DFT results

PBEsol run on zinc metagermanate ilmenite, +2.25% [0001]/[1-100] shear strain (remark: doubtful) finished: hole mass (harmonic mean over directions) = 2.101 m_e
r2SCAN run on Mg3Cd3SSe5 (P3m1) finished: hole mass (harmonic mean over directions) = 0.454 m_e
r2SCAN run on CdAl2O4 (cadmium aluminate) (P2_1/m), ε_biax = +2% in the (001) plane, all other strains zero (remark: doubtful) finished: hole mass (harmonic mean over directions) = 2.321 m_e
rev-vdW-DF2 run on Sc6S2Se2Te5 (C2/m) finished: hole mass (harmonic mean over directions) = 0.278 m_e
r2SCAN run on wurtzite gallium arsenide (P6_3mc), +3% (11-20) biaxial strain finished: hole mass (harmonic mean over directions) = 0.071 m_e, energy relative to the unstrained cell = 19.42 meV/atom, mean in-plane stress, positive in tension = 4.488 GPa; vs experimental value: unstrained GaAs (phase not stated): hole mass 0.082 m_e (4 K)
LDA run on InSbSe3 (Cc) finished: hole mass (harmonic mean over directions) = 0.505 m_e
r2SCAN run on V2WO8 (Cmm2), +0.5% biaxial strain in the (001) plane finished: hole mass (harmonic mean over directions) = 1.876 m_e, energy relative to the unstrained cell = 0.732 meV/atom, mean in-plane stress, positive in tension = 2.044 GPa
rSCAN run on Pb2HfZrO6 (P4/mmm), on the lattice of Pb2HfTiO6 finished: hole mass (harmonic mean over directions) = 0.447 m_e
r2SCAN run on YLuCd2P2O2 (P2/m) finished: hole mass (harmonic mean over directions) = 0.420 m_e, median energy of the optical transitions = 4.828 eV
r2SCAN+D3(BJ) run on Hf3S5Te (P31m) finished: hole mass (harmonic mean over directions) = 0.459 m_e, shear modulus (Hill average) = 23.09 GPa, Young's modulus (Hill average) = 56.04 GPa, elastic constant C11 = 133.8 GPa, elastic constant C12 = 25.02 GPa
r2SCAN run on Ge2Sn3ZnO6 (P4mm), at 1 GPa finished: hole mass (harmonic mean over directions) = 1.464 m_e
SOGGA11 run on layered perovskite strontium orthotitanate finished: hole mass (harmonic mean over directions) = 1.808 m_e